First-principles data

At the ωB97M-V//r2SCAN+rVV10 level, the reaction O-H* + Mn(EtCp)2 → O-Mn(EtCp)* + EtCpH (first ligand exchange) on SiO2(101) surface (α-cristobalite) bearing 4.9 OH/nm² as single silanols (1.63 nm² simulation cell) (remark: r2SCAN+rVV10 missed its lab check on barriers; a higher saddle may lie on the way; a spin crossing wasn't calculated) shows an activation barrier (from the adsorbed state) of 0.58 eV, a reverse barrier (from the adsorbed products) of 0.89 eV and an overall barrier (largest rise from any state to a later one, desorption included) of 1.21 eV.